Computed values

* Y$_{2}$BiO$_{2}$(101) [I4/mmm] deposited on Ni$_{3}$N(10$\bar{1}$1) [P6$_{3}$22]: r2SCAN+rVV10 interfacial work of separation 2.32 J/m², minimum distance across the interface d$_{min}$ 1.89 Å, Φ(Y$_{2}$BiO$_{2}$) − Φ(Ni$_{3}$N) -0.827 eV
* KLaTe$_{2}$(01$\bar{1}$2) [R$\bar{3}$m] deposited on MoTe$_{2}$(0001) [P6$_{3}$/mmc], coincidence cell 2: r2SCAN+rVV10 interfacial work of separation 0.186 J/m², minimum distance across the interface d$_{min}$ 3.69 Å, interface dipole Δ 0.00599 eV
* MgTiO$_{3}$(0001) [R$\bar{3}$] deposited on InP(111)A [F$\bar{4}$3m], coincidence cell 3: r2SCAN+rVV10 interfacial work of separation 1.22 J/m², minimum distance across the interface d$_{min}$ 2.34 Å, interface dipole Δ -2.63 eV
* Ca$_{4}$Bi$_{2}$O(001) [I4/mmm] deposited on Sr$_{4}$P$_{2}$O(001) [I4/mmm]: r2SCAN+rVV10 interfacial work of separation 1.14 J/m², minimum distance across the interface d$_{min}$ 3.04 Å, interface dipole Δ 1.65 eV
* Sr$_{2}$PdO$_{3}$(001) [Immm] deposited on TiO$_{2}$(110) [P4$_{2}$/mnm]: r2SCAN+rVV10 interfacial work of separation 0.621 J/m², minimum distance across the interface d$_{min}$ 2.65 Å, interface dipole Δ -2.09 eV
* ZrGe$_{2}$(010) [Cmcm] deposited on SrWO$_{4}$(001) [I4$_{1}$/a]: r2SCAN+rVV10 (remark: this method failed a lab check: work of separation) interfacial work of separation 1.60 J/m²
* P63/mmc Mg(10-11) on P63/mmc RhTe(10-10): r2SCAN+rVV10 interfacial work of separation 1.60 J/m², minimum distance across the interface d$_{min}$ 2.63 Å, Φ(Mg) − Φ(RhTe) -0.913 eV
* MnTe(0001) [P6$_{3}$/mmc] deposited on ZnTe(111)B [F$\bar{4}$3m]: r2SCAN+rVV10 interfacial work of separation 0.281 J/m², minimum distance across the interface d$_{min}$ 2.66 Å, interface dipole Δ -1.23 eV
* P63mc ZnS(10-10) [4H polytype] on P2/c ScTaO4(11-1): r2SCAN+rVV10 interfacial work of separation 0.710 J/m², minimum distance across the interface d$_{min}$ 1.95 Å, interface dipole Δ 0.504 eV
* P63/mmc Nb4AlC3(0001) on Fm-3m Cu(111): r2SCAN+rVV10 interfacial work of separation 4.16 J/m², minimum distance across the interface d$_{min}$ 2.52 Å, Φ(Nb$_{4}$AlC$_{3}$) − Φ(Cu) -0.285 eV
* TiS$_{2}$(0001) [P$\bar{3}$m1] deposited on La$_{2}$O$_{2}$Se(0001) [P$\bar{3}$m1]: r2SCAN+rVV10 interfacial work of separation 0.432 J/m², minimum distance across the interface d$_{min}$ 3.01 Å, interface dipole Δ 1.30 eV
* WN(10$\bar{1}$2) [P$\bar{6}$m2] deposited on PrMg(100) [Pm$\bar{3}$m]: r2SCAN+rVV10 interfacial work of separation 2.80 J/m², minimum distance across the interface d$_{min}$ 2.74 Å, Φ(WN) − Φ(PrMg) 1.94 eV
* In(101) on CaZrO3(001) (orthorhombic perovskite structure): r2SCAN+rVV10 (remark: this method failed a lab check: a work of adhesion's change between two substrates) interfacial work of separation 0.730 J/m², W$_{adh}$ (upper limit 2 × metal surface energy) 0.728 J/m², contact angle θ 65.8 degrees
* Hf$_{2}$Te(100) [C2/m] deposited on FeAl$_{6}$(001) [Cmcm]: r2SCAN+rVV10 interfacial work of separation 1.93 J/m², minimum distance across the interface d$_{min}$ 2.83 Å, Φ(Hf$_{2}$Te) − Φ(FeAl$_{6}$) -0.502 eV
* CuInS$_{2}$(101) [I$\bar{4}$2d] deposited on BN(0001) [P6$_{3}$/mmc]: r2SCAN+rVV10 interfacial work of separation 0.238 J/m², minimum distance across the interface d$_{min}$ 3.15 Å, interface dipole Δ 0.223 eV
* Pm-3m VIr3(110) on F-43m AlSb(110): r2SCAN+rVV10 (remark: this method failed a lab check: work of separation) interfacial work of separation 3.27 J/m²
* Pt(100) [Fm$\bar{3}$m] deposited on CaZrO$_{3}$(100) [Pnma], coincidence cell 4: r2SCAN+rVV10 (remark: this method failed a lab check: work of separation) interfacial work of separation 1.77 J/m²
* P-31m Ta2N(10-10) on F-43m ZnS(110): r2SCAN+rVV10 (remark: this method failed a lab check: work of separation) interfacial work of separation 1.93 J/m²
* InP(100) [F$\bar{4}$3m] deposited on SrTiO$_{3}$(100) [Pm$\bar{3}$m]: r2SCAN+rVV10 interfacial work of separation 0.788 J/m², minimum distance across the interface d$_{min}$ 2.25 Å, interface dipole Δ 0.863 eV
* LaYO$_{3}$(100) [Pnma] deposited on PtP$_{2}$(110) [Pa$\bar{3}$]: r2SCAN+rVV10 interfacial work of separation 1.34 J/m², minimum distance across the interface d$_{min}$ 2.16 Å, interface dipole Δ -1.22 eV
* PbSe(110) [Fm$\bar{3}$m] deposited on ScPtSb(110) [F$\bar{4}$3m]: r2SCAN+rVV10 interfacial work of separation 1.61 J/m², minimum distance across the interface d$_{min}$ 2.67 Å, interface dipole Δ -0.297 eV
* Fm-3m ZrO2(110) on Fm-3m MgO(100), fit 2: r2SCAN+rVV10 interfacial work of separation 1.03 J/m², minimum distance across the interface d$_{min}$ 2.25 Å, interface dipole Δ 0.501 eV
* Cu$_{3}$Au(100) [Pm$\bar{3}$m] deposited on Bi$_{2}$TeO$_{6}$(010) [Cmce]: r2SCAN+rVV10 (remark: this method failed a lab check: work of separation) interfacial work of separation 1.83 J/m²
* Sb$_{2}$Se$_{3}$(101) [Pnma] deposited on SrZn$_{2}$As$_{2}$(10$\bar{1}$1) [P$\bar{3}$m1]: r2SCAN+rVV10 interfacial work of separation 0.462 J/m², minimum distance across the interface d$_{min}$ 2.51 Å, interface dipole Δ 1.01 eV